Simulation summary

PBEsol run on Ta3Ge2Si4, (001) film, about 13 Å thick ({0001} on the underlying hexagonal axes), with Pt for the outermost Si finished: density of states within about 0.2 eV of the Fermi energy = 0.580 states/eV per atom